DFT results

* tetragonal SrLa2AlO in P4/mmm, neutral La_i center, 30-site supercell: MVS DOS near EF (about ±0.4 eV) 0.564 states/eV per atom